Calculations on Ba2Au5Ga2 [P4/mmm, #123] with DFT-r2SCAN yield an interband ε2 averaged over 800–2500 nm of 23.

Calculations on WNiRh2 [Pmmn] with DFT-r2SCAN yield a real part of the dielectric constant at a wavelength of 633 nm of 12 and an imaginary part of the relative permittivity at 633 nm of 39.